uncovered Cu(111) versus amorphous Si3N4 with surface densities of 4.3 F and 4.3 NH per nm², initial uptake of methoxo(methyl)bis(methylcyclopentadienyl)hafnium with no inhibitor, precursor pressure at the surface 10 Pa by transition-state theory on rev-vdW-DF2//r2SCAN+rVV10 (no better than guessing on published processes) (remark: this method missed its lab check on sticking probabilities; first steps on ideal surfaces, not a film's selectivity; one patch of a glass that a learned potential made; the limits are for a further step that takes 1 s or no time; the slab has a lower form; this approach missed its lab check on selectivity; uptake on Cu(111) may be too high) => log10(r_Cu(111) / r_F-Si3N4), lower limit, at 150 °C -0.2, log10(r_Cu(111) / r_F-Si3N4), lower limit, at 250 °C -0.1, log10(r_Cu(111) / r_F-Si3N4), lower limit, at 350 °C 0.0, upper limit of the uptake-rate contrast in decades, Cu(111) over fluorinated Si3N4, at 150 °C 8.1, upper limit of the uptake-rate contrast in decades, Cu(111) over fluorinated Si3N4, at 250 °C 6.6, upper limit of the uptake-rate contrast in decades, Cu(111) over fluorinated Si3N4, at 350 °C 5.6